Computed values

Within harmonic transition-state theory on rev-vdW-DF2, BH₂F* dissociation to BH₂* + F* at the (110) surface of molybdenum (remark: this method missed its lab check on barriers) is found to have a log10 of the forward rate constant in s⁻¹ at 200 °C of 6.7, a log10 of the forward rate constant in s⁻¹ at 300 °C of 7.8, a log10 of the forward rate constant in s⁻¹ at 400 °C of 8.6, a log10(k_rev/s⁻¹) at 300 °C, per site at unit coverages of 4.6 and a log10 of the reaction probability per incident gas molecule at 300 °C of 0.0.
Within harmonic transition-state theory on optB88-vdW//rev-vdW-DF2, the reaction cyclo[CCHCH(O)CH2CH2CH]* + O* → cyclo[CCCH2CH2CH(O)CH]* + OH* on Ru(0001) (remark: the same calculation in rev-vdW-DF2 missed its lab check on barriers) is found to have a lg(k_f/s⁻¹) at 200 °C, site-normalised, unit coverages of -1.7, a lg(k_f/s⁻¹) at 300 °C, site-normalised, unit coverages of 0.9, a lg(k_f/s⁻¹) at 400 °C, site-normalised, unit coverages of 2.8 and a log10(k_rev/s⁻¹) at 300 °C, per site at unit coverages of 5.5.
Within harmonic transition-state theory on RPBE//rev-vdW-DF2, the bond-breaking step that turns adsorbed NHCHCHN into adsorbed NCHCHN plus hydrogen adatom on Al/Ni-terminated NiAl(110) is found to have a log10 of the forward rate constant in s⁻¹ at 200 °C of 1.9, a log10 of the forward rate constant in s⁻¹ at 300 °C of 3.8, a log10 of the forward rate constant in s⁻¹ at 400 °C of 5.1 and a log10(k_rev/s⁻¹) at 300 °C, per site at unit coverages of 3.7.
Within harmonic transition-state theory on RPBE//rev-vdW-DF2, the reaction RhO(cod)* → RhO* + cod* on Rh(211) (cod: 1,5-cyclooctadiene) is found to have a log10 of the forward rate constant in s⁻¹ at 200 °C of 6.8, a log10 of the forward rate constant in s⁻¹ at 300 °C of 7.9, a log10 of the forward rate constant in s⁻¹ at 400 °C of 8.7 and a log10(k_rev/s⁻¹) at 300 °C, per site at unit coverages of 4.3.
the elementary step AlHI₂* → AlI₂* + H* on the Al-terminated (110) surface of γ-TiAl was studied in harmonic transition-state theory on RPBE//rev-vdW-DF2, where its log10 of the forward rate constant in s⁻¹ at 200 °C equals 10.9, its log10 of the forward rate constant in s⁻¹ at 300 °C equals 11.3, its log10 of the forward rate constant in s⁻¹ at 400 °C equals 11.6, its log10(k_rev/s⁻¹) at 300 °C, per site at unit coverages equals 7.7 and its log10 of the reaction probability per incident gas molecule at 300 °C equals 0.0.
the surface reaction CH₃C(O)NCH₂* + O* ⟶ CH₃C(O)NCH* + OH* on the Ir(111) slab was studied in harmonic transition-state theory on RPBE//rev-vdW-DF2, where its lg(k_f/s⁻¹) at 200 °C, site-normalised, unit coverages equals 0.1, its lg(k_f/s⁻¹) at 300 °C, site-normalised, unit coverages equals 2.4, its lg(k_f/s⁻¹) at 400 °C, site-normalised, unit coverages equals 4.0 and its log10(k_rev/s⁻¹) at 300 °C, per site at unit coverages equals 5.6.
the reaction Ti(N(CH3)2)2(NH3)Cl* → Ti(N(CH3)2)2(NH2)Cl* + H* on N/Ti-terminated TiN(100) was studied in harmonic transition-state theory on r²SCAN+rVV10//rev-vdW-DF2 (remark: the same calculation in rev-vdW-DF2 missed its lab check on barriers), where its log10 of the forward rate constant in s⁻¹ at 200 °C equals 4.9, its log10 of the forward rate constant in s⁻¹ at 300 °C equals 6.0, its log10 of the forward rate constant in s⁻¹ at 400 °C equals 6.8 and its log10(k_rev/s⁻¹) at 300 °C, per site at unit coverages equals -0.5.
the reaction NH3* + O* → NH2* + OH* on Al/Sc-terminated Al3Sc(111) was studied in harmonic transition-state theory on r²SCAN+rVV10//rev-vdW-DF2 (remark: the same calculation in rev-vdW-DF2 missed its lab check on barriers), where its lg(k_f/s⁻¹) at 200 °C, site-normalised, unit coverages equals 0.1, its lg(k_f/s⁻¹) at 300 °C, site-normalised, unit coverages equals 2.2, its lg(k_f/s⁻¹) at 400 °C, site-normalised, unit coverages equals 3.6 and its log10(k_rev/s⁻¹) at 300 °C, per site at unit coverages equals 8.5.
the reaction O2* → 2 O* on Ni-terminated δ-Ni2Si(100) (axes b < a < c) was studied in harmonic transition-state theory on r²SCAN+rVV10//rev-vdW-DF2 (remark: the same calculation in rev-vdW-DF2 missed its lab check on barriers; it probably has a faster way to split), where its log10 of the forward rate constant in s⁻¹ at 200 °C equals 11.4, its log10 of the forward rate constant in s⁻¹ at 300 °C equals 11.7, its log10 of the forward rate constant in s⁻¹ at 400 °C equals 12.0, its log10(k_rev/s⁻¹) at 300 °C, per site at unit coverages equals -21.9 and its log10 of the reaction probability per incident gas molecule at 300 °C equals 0.0.
H₂_ads + Br_ads -> HBr_ads + H_ads on Mo₃Si(110) (Si-terminated) was studied in harmonic transition-state theory on RPBE//rev-vdW-DF2, where its lg(k_f/s⁻¹) at 200 °C, site-normalised, unit coverages equals 1.2, its lg(k_f/s⁻¹) at 300 °C, site-normalised, unit coverages equals 3.4, its lg(k_f/s⁻¹) at 400 °C, site-normalised, unit coverages equals 4.9 and its log10(k_rev/s⁻¹) at 300 °C, per site at unit coverages equals 13.1.
Within harmonic transition-state theory on r²SCAN+rVV10//rev-vdW-DF2, the reaction of adsorbed SiH₄ with adsorbed F to give adsorbed SiH₃ and HF on the Si-terminated hexagonal MoSi₂(101̄1) surface (remark: the same calculation in rev-vdW-DF2 missed its lab check on barriers) is found to have a lg(k_f/s⁻¹) at 200 °C, site-normalised, unit coverages of -5.7, a lg(k_f/s⁻¹) at 300 °C, site-normalised, unit coverages of -2.8, a lg(k_f/s⁻¹) at 400 °C, site-normalised, unit coverages of -0.7 and a log10(k_rev/s⁻¹) at 300 °C, per site at unit coverages of 1.5.
the reaction CH2CCH* → CH2C* + CH* on Cu(111) was studied in harmonic transition-state theory on RPBE//rev-vdW-DF2, where its log10 of the forward rate constant in s⁻¹ at 200 °C equals -5.0, its log10 of the forward rate constant in s⁻¹ at 300 °C equals -2.0, its log10 of the forward rate constant in s⁻¹ at 400 °C equals 0.1 and its log10(k_rev/s⁻¹) at 300 °C, per site at unit coverages equals 8.7.
Within harmonic transition-state theory on optB88-vdW//rev-vdW-DF2, the reaction AlH(CH3)2Cl* → AlH(CH3)2* + Cl* on Al-terminated Al3Ti(110) (remark: the same calculation in rev-vdW-DF2 missed its lab check on barriers) is found to have a log10 of the forward rate constant in s⁻¹ at 200 °C of 10.2, a log10 of the forward rate constant in s⁻¹ at 300 °C of 10.7, a log10 of the forward rate constant in s⁻¹ at 400 °C of 11.0 and a log10(k_rev/s⁻¹) at 300 °C, per site at unit coverages of 11.3.
Within harmonic transition-state theory on optB88-vdW//rev-vdW-DF2, the reaction CH3O* → HCHO* + H* on Co/Si-terminated CoSi2(110) (remark: the same calculation in rev-vdW-DF2 missed its lab check on barriers; the barrier may be too low, as DFT didn't follow the whole path) is found to have a log10 of the forward rate constant in s⁻¹ at 200 °C of -1.5, a log10 of the forward rate constant in s⁻¹ at 300 °C of 0.8, a log10 of the forward rate constant in s⁻¹ at 400 °C of 2.4 and a log10(k_rev/s⁻¹) at 300 °C, per site at unit coverages of 3.4.
Within harmonic transition-state theory on rev-vdW-DF2, the elementary step CH₃C(C)CH₂* + * → CH₃CC* + CH₂* on Al-terminated Al₃Ta(110) (remark: this method missed its lab check on barriers) is found to have a log10 of the forward rate constant in s⁻¹ at 200 °C of 1.0, a log10 of the forward rate constant in s⁻¹ at 300 °C of 3.3, a log10 of the forward rate constant in s⁻¹ at 400 °C of 4.8 and a log10(k_rev/s⁻¹) at 300 °C, per site at unit coverages of 6.2.
Within harmonic transition-state theory on rev-vdW-DF2, Al(CH₃CH(CH₂)CH₃)Cl* → AlCl* + CH₃CH(CH₂)CH₃* on the Al/Rh-terminated RhAl(110) surface (remark: this method missed its lab check on barriers) is found to have a log10 of the forward rate constant in s⁻¹ at 200 °C of 7.9, a log10 of the forward rate constant in s⁻¹ at 300 °C of 8.6, a log10 of the forward rate constant in s⁻¹ at 400 °C of 9.1 and a log10(k_rev/s⁻¹) at 300 °C, per site at unit coverages of 8.8.